DFT results

Compound	Space group	System	Theory	Remark	Wavenumber of the lowest-lying optical phonon at the Brillouin zone centre (negative if imaginary) [cm-1]
LaNiRuGe2	I-4m2	-	MACE-MPA-0 (machine-learned potential)	-	78.25
Ag3Co	No. 221	-	AM05	-	116.3
Ge3Lu	No. 63	-	PET-MAD-S 1.6 (machine-learned potential)	-	23.60
K4Au4SnSi	C2	-	PET-MAD-S 1.6 (machine-learned potential)	-	42.53
C40H60N2O6	P-1	at 4 GPa	r²SCAN+D3(BJ)	doubtful: the cell isn't fully relaxed	63.21
Al5NbRh	No. 123	-	GGA-PBEsol	-	146.5
NaRhS2	R3m	-	PET-OMAD-S (machine-learned potential)	-	121.0
Pb7S6Se2Sn	No. 12	-	PET-OMAD-S (machine-learned potential)	-	27.18